Computed values

According to r²SCAN+U, Zn2Mo3O8 (space group P63mc) has a density of 6.35 g/cm³ and an energy above competing phases of 94 meV/atom.

At the DD-r²SCANH with spin-orbit coupling level, As1 In1 Li1 P1 Zn1 (space group No. 156) shows a computed band gap of 1.10 eV.

According to r²SCAN+U, Sr6Cu2O9 (space group P4/mnc) has an energy of formation of -2.37 eV per atom.

At the r²SCAN+U level, Ca1 Fe2 K1 Na2 O12 P3 (space group No. 15) shows a lowest optical vibration of 41 cm⁻¹.

At the DFT (r2SCAN) level, the (230) surface of LiAl2NbN4 (space group Pmn21) shows a surface energy of 1.78 J/m².

At the DFT (r2SCAN) level, Na3Li3As2 (space group P-3m1) shows a lattice thermal conductivity in its best direction at 300 K by the Boltzmann equation in r2SCAN of 1.99 W/(m K).

At the DFT (r2SCAN) level, C1 O1 Zr2 (space group No. 141) shows a density of 6.92 g/cm³, a cohesive energy of 7.39 eV/atom and a states at Fermi level of 0.31 per eV per atom.

At the DFT (PBEsol) level, a (112) slab of Co1 S2 Zn1 (space group No. 115) shows a work function of 5.26 eV.

At the DFT (r2SCAN) level, Ca2 La1 O6 Ta1 (space group No. 2) (temperature: 300) shows a lattice thermal conductivity in its best direction at 300 K by the Boltzmann equation in r2SCAN of 2.55 W/(m K), a mean lattice thermal conductivity with one isotope of each element at 300 K by the Boltzmann equation in r2SCAN of 2.41 W/(m K), a share of the heat-carrying phonons' scattering that is by four-phonon collisions at 300 K by the Boltzmann equation in r2SCAN of 15.6 %, a free path beyond which half of the heat is carried at 300 K by the Boltzmann equation in r2SCAN of 33.5 nm, a lattice thermal conductivity along a at 300 K by the Boltzmann equation in r2SCAN of 2.43 W/(m K) and a lattice thermal conductivity along b at 300 K by the Boltzmann equation in r2SCAN of 2.28 W/(m K).

At the Boltzmann equation in r²SCAN+U level, CsCuO2 (space group Cmcm) (temperature: 300) shows a mean lattice thermal conductivity in r2SCAN+U at 300 K of 4.66 W/(m K), a lattice thermal conductivity in its worst direction at 300 K by the Boltzmann equation in r2SCAN+U of 1.11 W/(m K), a ratio of the best direction's lattice thermal conductivity to the worst's at 300 K by the Boltzmann equation in r2SCAN+U of 10.50, a mean width of the phonons, as a share of their frequency, at 300 K by the Boltzmann equation in r2SCAN+U of 3.95 % and a share of the lattice thermal conductivity that is tunnelling between modes at 300 K by the Boltzmann equation in r2SCAN+U of 6.16 %.

At the DFT (r2SCAN) level, K1 P3 (space group No. 146) shows a density of 1.93 g/cm³, an energy above competing phases of 45 meV/atom and a cohesive energy of 3.16 eV/atom.

At the DFT (r2SCAN) level, HfCoAl2 (space group Cmcm) shows a volume of 15.2 Å³ per atom.